Simulation summary

amorphous InGaZnO4, Zn atom (bonded to 5 O; 3.39 Å from the defect) at interstitial H (charge -1; as H on metal; nearest metals In at 1.9 Å, Ga at 2.0 Å, Zn at 2.6 Å, Ga at 3.1 Å and Zn at 3.4 Å) / LAK on r2SCAN geometries (remark: such values missed their lab check; a learned potential made the glass; usually not the lowest form at this charge) / ⁶⁷Zn quadrupolar coupling constant C_Q 20.5 MHz